Calculated properties

Formula  Symmetry  System  Theory  Result
ordered In0.5Al0.5Sb  R3m  shear strain of +6.75% between the [11-20] and [0001] directions  PBE+D3  strain energy Es 10.15 meV per atom; shearing stress (τ) 1.470 GPa
Ge3N4  P31c  -2.4% biaxial strain parallel to (0001), zero out-of-plane strain  PET-OMAD-S (machine-learned potential)  strain energy Es 18.98 meV per atom; average in-plane normal stress (+ tensile, − compressive) -10.59 GPa